Task: estimate the DFT-r2SCAN result for the (21-30) facet of Hf<sub>5</sub>Al<sub>3</sub>C in #193.
Answer: surface energy 2.0 J/m²

Task: estimate the DFT-r2SCAN result for the (101) facet of UNiAs<sub>2</sub> in #129.
Answer: surface energy 1.1 J/m²

Task: estimate the DFT-r2SCAN result for the (011) facet of NiPtGe<sub>2</sub> in #11 (without spin polarization).
Answer: surface energy 1.1 J/m²

Q: What does DFT-r2SCAN give for the (101) facet of Cu<sub>2</sub>InAlTe<sub>4</sub> in #82?
A: The surface energy is 0.4 J/m².

Q: What does r2SCAN+rVV10 give for the (001) facet of Cu<sub>2</sub>CdGeTe<sub>3</sub>S in #8 (remark: may be polar)?
A: The surface energy is 0.8 J/m².

Task: estimate the DFT-r2SCAN result for the (001) surface of Mg2Pd5Al in Pbam.
Answer: surface energy 1.6 J/m²

Q: What does DFT-r2SCAN give for the (10-10) facet of ScPdSn in #190?
A: The surface energy is 1.3 J/m².

Task: estimate the DFT-r2SCAN result for the (11-20) facet of ZnIn<sub>4</sub>P<sub>4</sub>S in #160.
Answer: surface energy 0.7 J/m²

Task: estimate the DFT-r2SCAN result for the (10-11) facet of chromium gallium carbide in #194.
Answer: surface energy 2.0 J/m²

Task: estimate the DFT-r2SCAN result for the (100) facet of Ba<sub>4</sub>GaO in #11.
Answer: surface energy 0.3 J/m²

Q: What does DFT-PBEsol give for the (001) facet of Ag<sub>2</sub>Au<sub>3</sub>Zn<sub>3</sub> in #71?
A: The surface energy is 1.2 J/m².

Q: What does DFT-r2SCAN give for the (10-11) facet of NaY<sub>2</sub>F<sub>7</sub> in #166?
A: The surface energy is 0.5 J/m².

Task: estimate the r2SCAN+rVV10 result for the (010) facet of InAsS<sub>3</sub> in #36.
Answer: surface energy 0.1 J/m²

Task: estimate the DFT-r2SCAN result for the (10-13) surface of Ni2TiSi in P63/mmc (no spin).
Answer: surface energy 2.4 J/m²

Q: What does DFT-r2SCAN give for the (100) facet of Mg<sub>2</sub>Ga<sub>5</sub> in #139?
A: The surface energy is 0.8 J/m².

Task: estimate the DFT-r2SCAN result for the (311) surface of BaAu2Cd3 in C2/m.
Answer: surface energy 0.5 J/m²

Q: What does DFT-r2SCAN give for the (01-12) facet of rhombohedral alite (C3S)?
A: The surface energy is 1.3 J/m².

Q: What does DFT-r2SCAN give for the (010) facet of Ti<sub>3</sub>Zn<sub>2</sub>Ga in #65?
A: The surface energy is 1.8 J/m².

Q: What does r2SCAN+rVV10 give for the (100) facet of NaCd<sub>3</sub> in #225?
A: The surface energy is 0.6 J/m².

Task: estimate the DFT-r2SCAN result for the (230) facet of Ti<sub>2</sub>V<sub>2</sub>O<sub>7</sub> in #2.
Answer: surface energy 1.2 J/m²

Q: What does DFT-r2SCAN give for the (0001) facet of ZrSnSe<sub>4</sub> in #164?
A: The surface energy is 0.0 J/m².

Task: estimate the r2SCAN+rVV10 result for the (116) facet of MgBeSn<sub>2</sub>P<sub>4</sub> in #82 (remark: may be polar).
Answer: surface energy 1.1 J/m²

Task: estimate the DFT-r2SCAN result for the (01-12) surface of PdTe5 in P-3m1.
Answer: surface energy 0.1 J/m²

Task: estimate the DFT-r2SCAN result for the (021) facet of CaY<sub>2</sub>Ge<sub>4</sub>O<sub>12</sub> in #67.
Answer: surface energy 1.2 J/m²